Simulation summary

With SCAN, we obtain for AlCoPtTa in F4̄3m, no. 216 a volume of 14.4 Å³ per atom.